First-principles data

- (100) LaRhGa surface (P4/nmm), 6.4 Å film: HSE06 (remark: doubtful: it includes the strain energy of another functional's geometry) surface energy 1.0 J/m2
- (001) TiMnO4 surface (P2/c), 9.7 Å film: LDA (remark: not the ground state) calculated band gap 0.4 eV